compound; symmetry; case; method; remark; result
trigonal F6LiTiTl; P312; +1.5% biaxial strain in the (0001) plane; r2SCAN meta-GGA; -; "E(ε) − E(0) 0.833 meV atom⁻¹; mean in-plane stress (negative in compression) 0.849 GPa"
rhombohedral Bi; R-3m; -2% biaxial strain in the (10-10) plane; WC; doubtful: this method may have relaxed the cell to another structure than the given one; "E(ε) − E(0) 2.455 meV atom⁻¹; mean in-plane stress (negative in compression) -0.296 GPa"
tetragonal GaIn7Sb8; P-4m2; +0.8% uniaxial strain along [110]; DFT (PBEsol); -; "E(ε) − E(0) 0.199 meV atom⁻¹; longitudinal stress in uniaxial tension (+) or compression (−) 0.272 GPa"
Cd6S2SeTe3; Cm; +2% biaxial strain in the (001) plane, other dimensions held; r2SCAN meta-GGA; doubtful; E(ε) − E(0) 6.929 meV atom⁻¹
Cd2Zn5Te7; R3m; +1% biaxial strain in the (0001) plane, other dimensions held; PET-OMAD-S (machine-learned potential); -; "E(ε) − E(0) 1.949 meV atom⁻¹; mean in-plane stress (negative in compression) 1.015 GPa"
epsilon-Au3In; -; +2.25% biaxial strain in the (001) plane; r2SCAN meta-GGA; doubtful; E(ε) − E(0) 5.964 meV atom⁻¹
trigonal Hf2S5SeSn; P3m1; +3% biaxial strain in the (0001) plane; HSE06+D3; doubtful: two programs disagree under rev-vdW-DF2; E(ε) − E(0) 19.72 meV atom⁻¹
hexagonal OSr; P63/mmc; -2% biaxial strain in the (11-20) plane; PET-OMat-S+D3(BJ) (machine-learned potential); -; "E(ε) − E(0) 8.262 meV atom⁻¹; mean in-plane stress (negative in compression) -3.864 GPa"
monoclinic O8Si3Sn; C2; +4.5% biaxial strain in the (001) plane; rigid-ion Morse (force field); doubtful: the cells may differ in a second way, such as a distortion that only some of them made, so their differences needn't come from the stated change; E(ε) − E(0) 4.970 meV atom⁻¹
orthorhombic AgAu2Pb; Cmc21; -2.25% biaxial strain in the (100) plane, other dimensions held; MACE-MPA-0 (machine-learned potential); -; "E(ε) − E(0) 11.66 meV atom⁻¹; mean in-plane stress (negative in compression) -4.061 GPa"
Pt2Cu3Ga2; R3m; +1.5% uniaxial strain along [0001]; PET-OMat-S (machine-learned potential); -; "E(ε) − E(0) 1.681 meV atom⁻¹; longitudinal stress in uniaxial tension (+) or compression (−) 2.539 GPa"
CoNi2Pd; P4/mmm; +1% biaxial strain in the (001) plane; EAM (force field); -; "E(ε) − E(0) 0.920 meV atom⁻¹; mean in-plane stress (negative in compression) 1.182 GPa"